Simulation summary

| compound | space group | method | remark | incompressibility [GPa] |
|---|---|---|---|---|
| WTeCl₄ | P1̄ | HSE06+D3(BJ) | - | 13 |
| Ca₂NbO₃ | C2/m | MACE-MPA-0 (machine-learned potential) | - | 154 |
| Y₂ScZn₃ | P4/mmm | DFT (PBEsol) | - | 72 |
| Ca₃YPt₄Cd₂ | C2 | DFT (PBEsol) | - | 89 |
| Be₂HF₃ | C2 | SevenNet-l3i5 (machine-learned potential) | - | 28 |
| YAgAu₂ | P4/mmm | PET-OMAD-S (machine-learned potential) | - | 100 |
| post-perovskite CaPtO₃ | - | r2SCAN meta-GGA | - | 170 |
| cotunnite-type plumbous bromide | Pnma | DFT (PBEsol) | - | 23 |
| Li₃RhO₄ | Cmmm | DFT (PBEsol) | not the ground state | 100 |
| Ca₂Pt₃Rh | R3̄m | PET-OMAD-S (machine-learned potential) | - | 141 |
| Ni₂GeO₆ | C2/m | rVV10 | - | 79 |
| CoNiCuAl3 | Amm2 | DFT (PBEsol) | - | 148 |
| Ba₂Y₂AgAuSe₂Te₄ | Amm2 | DFT (PBEsol) | - | 46 |
| BaAl₄ | I4/mmm | PET-OMAD-S (machine-learned potential) | - | 50 |
| GeSnS₂Te₂ | P3m1 | rVV10 | - | 33 |
| AuInPd2 | Pmm2 | DFT (PBEsol) | - | 155 |
| V5Pd | P4/mmm | r2SCAN meta-GGA | - | 198 |
| LuIn2GaN4 | P3m1 | DFT (PBEsol) | - | 141 |
| ZnSnSe | P3m1 | DFT-LDA | - | 63 |
| ZnPdCuSn | I4̄m2 | MACE-MPA-0 (machine-learned potential) | - | 104 |
| In₃Ga₃PAs₅ | Pmm2 | DFT (PBEsol) | - | 63 |
| VWAgPt | Pmmm | PET-OMat-S (machine-learned potential) | - | 210 |
| PtCuAgZn | P4mm | HSE06 hybrid DFT | - | 129 |
| WMo₇ | I4/mmm | PET-OMat-S (machine-learned potential) | - | 253 |